Computed values

Compound; Space group; Case; Theory; Result; experiment
ScInN2; No. 141; at 2.5 GPa; PBEsol; "lowest q = 0 optical phonon frequency ν_opt (minus sign if imaginary) 142.5 cm-1; average κ_L at 300 K 13.74 W/(m K); basal-plane (⊥ c) lattice thermal conductivity at T = 300 K 14.18 W/(m K); lattice thermal conductivity parallel to c (300 K) 12.87 W/(m K); average lattice thermal conductivity of the isotopically pure crystal at 300 K 13.75 W/(m K)"; -
NaInBr4; I-4; -; PBEsol; "lowest q = 0 optical phonon frequency ν_opt (minus sign if imaginary) 25.35 cm-1; average ε_∞ 2.877; n_∞ (orientational average) 1.696; n_e − n_o -0.028"; -
IrRhPt4Al6; No. 139; -; PBEsol; lowest q = 0 optical phonon frequency ν_opt (minus sign if imaginary) 34.95 cm-1; -
L12 Pt3Sn; -; -2% biaxial strain in the (001) plane; PBEsol; lowest q = 0 optical phonon frequency ν_opt (minus sign if imaginary) 86.28 cm-1; -
PdO2F; C2221; -; SevenNet-0 (machine-learned potential); lowest q = 0 optical phonon frequency ν_opt (minus sign if imaginary) 88.15 cm-1; -
MgCu2SnTeSe3; No. 8; -; MACE-MPA-0 (machine-learned potential); lowest q = 0 optical phonon frequency ν_opt (minus sign if imaginary) 51.44 cm-1; -
tetragonal yttrium oxyfluoride; -; +1.5% shear strain between [110] and [001]; r²SCAN; "lowest q = 0 optical phonon frequency ν_opt (minus sign if imaginary) 134.8 cm-1; average ε_∞ 3.207; n_∞ (orientational average) 1.791"; unstrained YOF (tetragonal, P4/nmm): refractive index = 1.682 (at 589 nm, least principal value)
MgHfAgZn; No. 216; -; LDA; lowest q = 0 optical phonon frequency ν_opt (minus sign if imaginary) 121.8 cm-1; -
beta-Si3N4; P63/m; -; LDA; lowest q = 0 optical phonon frequency ν_opt (minus sign if imaginary) 179.8 cm-1; -
NbSiBi; No. 129; -; PET-MAD-S 1.6 (machine-learned potential); lowest q = 0 optical phonon frequency ν_opt (minus sign if imaginary) 88.47 cm-1; -
PtAu5; No. 65; -; SevenNet-l3i5 (machine-learned potential); lowest q = 0 optical phonon frequency ν_opt (minus sign if imaginary) 54.17 cm-1; -
CuTi2As3; No. 115; -; PBEsol; lowest q = 0 optical phonon frequency ν_opt (minus sign if imaginary) 87.15 cm-1; -
SnPbGe4; Imm2; +2.25% shear strain between [010] and [100]; PET-OMAD-S (machine-learned potential); lowest q = 0 optical phonon frequency ν_opt (minus sign if imaginary) 32.93 cm-1; -
CoGe2Al6; No. 189; -; PBEsol; "lowest q = 0 optical phonon frequency ν_opt (minus sign if imaginary) 88.78 cm-1; phonon resistivity ρ_ph perpendicular to c at T = 300 K 21.64 μΩ cm; 300 K lattice-scattering resistivity along c 7.286 μΩ cm; electron-phonon coupling strength λ 0.295; electron MFP at 300 K 14.62 nm"; -
WSi3O8; No. 71; -; PBEsol; lowest q = 0 optical phonon frequency ν_opt (minus sign if imaginary) 201.5 cm-1; -
YSH; P63/mmc; -2% biaxial strain in the (11-20) plane; PBEsol; lowest q = 0 optical phonon frequency ν_opt (minus sign if imaginary) 136.8 cm-1; -
MgBeGe2P4; No. 82; -3.6% biaxial strain in the (001) plane; PBEsol; lowest q = 0 optical phonon frequency ν_opt (minus sign if imaginary) 99.94 cm-1; -
YPt2Pd; P4/mmm; -; HISS; lowest q = 0 optical phonon frequency ν_opt (minus sign if imaginary) 117.9 cm-1; -
MgHg3S4; P-43m; -; HSE06; lowest q = 0 optical phonon frequency ν_opt (minus sign if imaginary) 26.80 cm-1; -
In4As3Sb; No. 25; -; HSE06; lowest q = 0 optical phonon frequency ν_opt (minus sign if imaginary) 44.72 cm-1; -
ScAl5N6; No. 115; -; r²SCAN; "lowest q = 0 optical phonon frequency ν_opt (minus sign if imaginary) 127.8 cm-1; average κ_L at 300 K 108.1 W/(m K); basal-plane (⊥ c) lattice thermal conductivity at T = 300 K 139.2 W/(m K); lattice thermal conductivity parallel to c (300 K) 45.77 W/(m K); average lattice thermal conductivity of the isotopically pure crystal at 300 K 108.2 W/(m K)"; -
TiAgZnCd; No. 99; -; PET-OMAD-S (machine-learned potential); lowest q = 0 optical phonon frequency ν_opt (minus sign if imaginary) 90.15 cm-1; -
Cu2Ga2STe3; No. 5; -1% biaxial strain in the (001) plane; PBEsol; lowest q = 0 optical phonon frequency ν_opt (minus sign if imaginary) 58.59 cm-1; -
Hf2ZrInC; P4/mmm; -; SG4; lowest q = 0 optical phonon frequency ν_opt (minus sign if imaginary) 124.4 cm-1; -